First-principles data

According to HSE06-D3(BJ)//r2SCAN+rVV10, the reaction O-H* + In(NMe2)3 → O-In(NMe2)2* + HNMe2 (first ligand exchange) on α-Al$_{2}$O$_{3}$(0001) hydroxylated to 15.3 bridging OH/nm² (simulation cell of area 1.37 nm²) has a theoretical gap of the thin slab with its surface states (before the step) of 5.65 eV, a highest occupied level of the slab (before the step, relative to vacuum) of -6.32 eV, a lowest unoccupied level of the slab (before the step, relative to vacuum) of -0.67 eV, a theoretical gap of the thin slab with its surface states (at the transition state) of 4.36 eV, a theoretical gap of the thin slab with its surface states (after the step, with any gaseous product gone) of 4.04 eV and a highest occupied level of the slab (after the step, with any gaseous product gone, relative to vacuum) of -5.05 eV. According to HSE06-D3(BJ)//r2SCAN+rVV10, the etch step *NH + HF(g) → F (held as an anion, near the surface but with no covalent bond to it) + *NH-H (HF splitting its H-F bond) on slab of AlN(10$\bar{1}$0) with one NH$_{2}$ adsorbed at each top-layer Al site and one H at each top-layer N site (in-plane cell area of 0.93 nm²) has a theoretical gap of the thin slab with its surface states (before the step) of 4.91 eV, a highest occupied level of the slab (before the step, relative to vacuum) of -5.93 eV and a lowest unoccupied level of the slab (before the step, relative to vacuum) of -1.01 eV. At the HSE06-D3(BJ)//r2SCAN+rVV10 level, the reaction O-Mg(C5H5)* + H2O2 → O-Mg(OOH)* + CpH (co-reactant's ligand exchange; following O-H* + MgCp2 → O-Mg(C5H5)* + CpH; the grafted Mg is bonded to one O and one OH of the surface) on hydroxylated α-cristobalite SiO$_{2}$(101) (single silanols, 4.9 OH/nm²) (simulation cell of area 1.63 nm²) shows a theoretical gap of the thin slab with its surface states (before the step) of 4.79 eV, a highest occupied level of the slab (before the step, relative to vacuum) of -6.38 eV, a lowest unoccupied level of the slab (before the step, relative to vacuum) of -1.58 eV, a theoretical gap of the thin slab with its surface states (at the transition state) of 5.22 eV, a theoretical gap of the thin slab with its surface states (after the step, with any gaseous product gone) of 6.02 eV and a highest occupied level of the slab (after the step, with any gaseous product gone, relative to vacuum) of -7.68 eV. At the HSE06-D3(BJ)//r2SCAN+rVV10 level, the etch step (*Si)2(*SiH)GeH → the surface without it + GeH2(g) (GeH2 leaving, with its neighbour's H) on dimerized Si$_{0.5}$Ge$_{0.5}$(100)-(2×1) with all dimer atoms singly capped by hydrogen (at the Ge that starts bonded to H at 1.54, Si at 2.40, Si at 2.41 and Si at 2.44 Å, whose 2.41 Å bond breaks, whose 2.40 Å bond breaks, whose 2.44 Å bond breaks, 1.22 nm² cell) (remark: its k-points omit Γ, so the gap may be too wide; one random arrangement of the alloy) shows a theoretical gap of the thin slab with its surface states (before the step) of 2.07 eV, a highest occupied level of the slab (before the step, relative to vacuum) of -5.26 eV and a lowest unoccupied level of the slab (before the step, relative to vacuum) of -3.19 eV.